Simulation summary

- gaseous GaBr3, name: gallium tribromide: ωB97X-D3(BJ) Ga(center)–Br(ligand) distance 2.249 angstrom, Br–Ga–Br valence angle 120 °
- H/Si0.25Ge0.75(001)-(2×1) (covered except at the reacting site), band of the symmetric Si-H stretch of SiH3 bonded to Si (2 modes per cell) at the reacting site after the step Si2H6(g) → SiH3* + SiH3* (at the two atoms of one dimer (bare Si and bare Si)), 2.5 nm² cell: r²SCAN+rVV10 (remark: not checked against measurements; this method's intensities are noisy on Si and Ge, and weak ones by twofold or more; the product may have lower forms) infrared intensity I⊥ (per cell, field perpendicular to the surface plane) 35 km/mol
- a-SiO2 with CH3 bonded to surface Si at 4.1 groups/nm², surface C atom (bonded to 2 H, and to 2 O of the adsorbate; 0.7 Å below the adsorbate-free surface's top heavy atom) beside reacted O3 (split into CH3O (with CH3 from the slab, with no bond to the surface) and O2 (on C and Si)), coverage 0.69 per nm²: HSE06 ΔSCF on r²SCAN+rVV10 geometries (remark: its lab check passed, but had no case like this; one small patch, and a learned potential made the glass; other products may be lower) BE(C 1s) relative to E_vac of the surface prior to adsorption (single-line experimental calibration) 292.92 eV
- low-density a-InGaZnO4 (ρ = 5.24 g/cm³), 24 In atoms, defect-free, quenched sample 8: r2SCAN (remark: not checked against measurements; a learned potential made the glass) mean In 1s core-level binding-energy shift in the initial-state approximation for the 15 sites bonded to 5 O, with respect to the mean of all In sites -0.04 eV, mean In 1s core-level binding-energy shift in the initial-state approximation for the 7 sites bonded to 6 O, with respect to the mean of all In sites 0.06 eV
- pristine Ru(0001) slab, band of the symmetric C-H stretch of CH3 bonded to N (4 modes per cell) at the reacting site after the step Hf(NMe2)4 → Hf(NMe2)3* + NMe2*, 1.0 nm² cell: r²SCAN+rVV10 (remark: not checked against measurements; the product may have lower forms) infrared intensity I⊥ (per cell, field perpendicular to the surface plane) 32 km/mol
- a-Si2N2O with NH2, OH and NH surface densities of 1.7, 3.4 and 3.4 nm⁻², reaction MoF6 → MoF5* + F* (opening one of the surface's Si-N bonds), 1.18 nm² cell: r²SCAN+rVV10 (remark: one patch of a glass that a learned potential made; the slab has a lower form) dTS(Mo–N) of the bond formed in the reaction 2.13 angstrom, dTS(F–Si) of the bond formed in the reaction 1.75 angstrom, dTS(Mo–F) of the bond cleaved in the reaction 2.30 angstrom, dTS(N–Si) of the bond cleaved in the reaction 2.05 angstrom, lower limit of the transition-state imaginary frequency 25 cm^-1
- Ir(111) surface with a 1/4 ML (2×2) oxygen overlayer in fcc hollow sites, O atom (bonded to Ru) of intact adsorbed RuO4, coverage 0.98 per nm²: r²SCAN ΔSCF on r²SCAN+rVV10 geometries (remark: not checked against measurements; a bond of the surface opens) O 1s binding energy shift relative to O bonded to Ru in gas-phase RuO4 (work function of the adsorbate-free surface added) -4.40 eV, O 1s BE shift, initial-state part (adsorbate-free surface WF added, reference: O bonded to Ru in gas-phase RuO4) -0.77 eV, O 1s final-state shift (screening part only) vs. Ru-bonded O in RuO4(g), after adding the adsorbate-free surface work function -3.63 eV
- Al3V [I4/mmm, tetragonal], (110) slab, outer planes as cut: Al2/AlV/Al2/AlV at depths of 0.0/1.3/2.7/4.0 Å, axes: 3.8 × 3.8 × 8.3 Å: r²SCAN+rVV10//rev-vdW-DF2 (remark: not checked against measurements) γ_surf (at mid-range chemical potentials) 1.68 J/m²
- gas-phase reaction SiF3(SMe) → SiF3 + SMe: PBE0-D3(BJ) d(Si-S) to the leaving ligand in the reactant 2.080 angstrom, total Wiberg-Mayer bond index to the leaving ligand 1.01, relaxed force constant of the cleaved bond, before cleavage 295 N/m, net Bader charge on the leaving group in the reactant -0.65 e, vertical electronic dissociation energy (unrelaxed fragments) 391 kJ mol⁻¹
- intermediate in the aqueous cleavage of the Al-N bond of Al(OH)2(H2O)-NHAl(OH)2(H2O) (a cluster model of AlN) by NH2OH (by its O), 3 further explicit waters, etchant at 1 mol/L, a path on which the metal first binds the new group; at this point: with the bond whole and a new group other than water on the metal: ωB97M-V/SMD//B3LYP-D4 Al(central)–N(leaving) Wiberg index 0.43, central Al atomic charge (IAO) 1.45 e, leaving N atom charge (IAO) -1.05 e
- monoclinic O2Zr [P2_1/c, monoclinic], point defect Ca_{Zr}, net spin 1 μB at charge -1 and 0 μB at charge -2: DD-r²SCAN (remark: one charge is never the lowest (negative U)) trap level Et − Ev (2-/-) 1.31 eV, trap depth Ec − Et (2-/-) 4.70 eV
- amorphous HfO2 with 6.7 OH/nm², reaction [C5H13O2Si]* + Hf(MeCp)2Me(OMe) → Me* + [C5H13O2Si]Hf(MeCp)2(OMe)* (Hf(MeCp)2Me(OMe) = methoxo(methyl)bis(methylcyclopentadienyl)hafnium) at a full inhibitor layer of trimethoxy(propyl)silane (bound by Si(nPr)(OMe)3 + H* → SiC5H13O2* + CH4O; 2.5 per nm²), 1.19 nm² cell, gas at 10 Pa: transition-state theory on r²SCAN+rVV10 (remark: not checked against measurements; from a constrained structure, not a true saddle; one patch of a glass that a learned potential made; the final products' energy is unknown; with estimated vibrations) common logarithm of the net per-site reaction rate in s⁻¹ at 150 °C, competition from other reactions ignored -34.1, common logarithm of the net per-site reaction rate in s⁻¹ at 250 °C, competition from other reactions ignored -28.3, common logarithm of the net per-site reaction rate in s⁻¹ at 350 °C, competition from other reactions ignored -24.4
- gaseous PI3, name: phosphorus triiodide: ωB97M-V//ωB97X-D3(BJ) ΔE_relax (cation, neutral geometry → cation geometry) -0.41 eV, E(anion//anion) − E(anion//neutral) -0.86 eV
- the gas-phase ion-pair formation e⁻ + LaMeCl2 → LaCl2⁺ + CH3⁻ + e⁻: CCSD(T)//ωB97X-D3(BJ) (remark: not checked against measurements) thermodynamic threshold energy at 0 K 8.64 eV
- amorphous In-Ga-Zn-O (In:Ga:Zn = 2:1:3), O atom (bonded to 1 In and 3 Zn; 3.30 Å from the defect) at an O vacancy holding two H (charge 0; as two H on metals; the missing O was bonded to 1 In and 2 Zn; nearest metals Zn at 2.2 Å, In at 2.2 Å, Zn at 2.4 Å, In at 2.9 Å and Zn at 3.2 Å): LAK on r²SCAN geometries (remark: such values missed their lab check; a learned potential made the glass) oxygen-17 quadrupolar coupling C_Q 2.96 MHz
- As dangling bond (backed by three Ga) near the interface of HfO2 on GaAs(110), 1.2 Å into the GaAs from interface 2, the lower (110) face of GaAs against HfO2, total charge +1, reaction: As-H + H in a bond of the channel → bare As + H2: r2SCAN (remark: one path at one site in one model; the bonds that change differ from those named; the H2 is bound to the site; a lower spin state wasn't relaxed; not checked against measurements) Ea,fwd 1.67 eV